We ran GGA-PBEsol on K₂ScSbTe₃S (space group Pm) (+2.4% uniaxial strain parallel to [001]) and found that its εs is 21.9.